PBEsol gives rhombohedral BaPt3(11-20) (space group R-3m) (thickness t = 4.5 Å) a work function of 4.62 eV.
PBEsol predicts that the (101) surface of Hf4NiSi (space group P4/mcc) (4.0 Å film) has a work function of 3.93 eV.
r2SCAN gives the (110) surface of Y5RuCu4 (space group P4/mmm) (9.6 Å film) a work function of 3.38 eV.
r2SCAN predicts that the (100) surface of ScHfSn (space group P4/nmm) (6.3 Å film) has a work function of 3.65 eV.
r2SCAN predicts that the (11-20) surface of V3AgS6 (space group R-3) (10.9 Å film) has a work function of 5.69 eV.
SOGGA predicts that tetragonal Ti6MoCu(100) (space group I4/mmm) (thickness t = 6.4 Å) has a work function of 4.09 eV.
PBEsol gives monoclinic Sr2Ag2Ga(100) (space group C2/c) (thickness t = 10.0 Å) a work function of 2.53 eV.
PBEsol predicts that cubic TaNbWRu(110) (space group F-43m) (thickness t = 4.5 Å) has a work function of 4.49 eV.
MVS gives tetragonal MgLaPd2Al(100) (space group P4/nmm) (thickness t = 12.8 Å) a work function of 3.47 eV.
optB88-vdW predicts that the (001) surface of Au3Ag2Zn2 (space group C2/m) (18.9 Å film) has a work function of 4.60 eV.
r2SCAN+SOC gives orthorhombic YPd2Si(100) (space group Pnma) (thickness t = 7.3 Å) a work function of 4.55 eV.
r2SCAN+rVV10 predicts that a sheet of FeCoTe4 (space group P2/m) (2 layers) has a work function of 4.92 eV.
PBEsol predicts that hexagonal Ca2LaGa6(10-10) (space group P6/mmm) (thickness t = 6.4 Å) has a work function of 3.93 eV.
PBEsol gives cubic Pd2Ni6N(111) (space group Fm-3m) (thickness t = 16.9 Å) a work function of 5.29 eV.
r2SCAN gives cubic TaRhCoZn(110) (space group F-43m) (thickness t = 4.2 Å) a work function of 4.62 eV.
optPBE-vdW predicts that trigonal BaYZn2Ge2(11-20) (space group P-3m1) (thickness t = 8.5 Å) has a work function of 3.50 eV.
r2SCAN gives monoclinic YSc2Te4(001) (space group C2/m) (thickness t = 19.2 Å) a work function of 4.69 eV.
r2SCAN+D3(BJ)-ATM gives CrB-type yttrium monosilicide(001) (space group Cmcm) (thickness t = 11.4 Å) a work function of 3.13 eV.
vdW-DF-cx gives the (100) surface of CoPt2 (space group I4/mmm) (6.7 Å film) a work function of 4.68 eV.
HSEsol gives tetragonal SrAuCuGe2(100) (space group I-4m2) (thickness t = 10.9 Å) a work function of 4.02 eV.
r2SCAN predicts that cubic MgZrPdCu(110) (space group F-43m) (thickness t = 6.8 Å) has a work function of 3.77 eV.
HISS gives the (110) surface of MgTaRuIr (space group F-43m) (11.0 Å film) a work function of 4.42 eV.
PBEsol gives the (100) surface of MnFe2Pt (space group I4/mmm) (7.2 Å film) (remark: not the ground state) a work function of 4.42 eV.
vdW-DF-cx gives tetragonal SrNi4P2(001) (space group P4_2/mnm) (thickness t = 5.2 Å) a work function of 2.93 eV.